r²SCAN predicts that TaNiIrZn (F-43m, cubic) has a Ni-projected spin moment magnitude from a calculation with spin-orbit coupling of 0.67 μB.
r2SCAN+rVV10 gives Bi2SnSe4 (Cmcm) a me* (DOS) of 0.35 mₑ, a 300 K effective density of conduction-band states NC of 5.3e+18 cm⁻³, an E_CB2 − E_CB1 of 0.03 eV, a hole effective mass mp* of 0.40 mₑ, a hole density-of-states effective mass of 0.91 mₑ and a NV (300 K) of 2.2e+19 cm⁻³.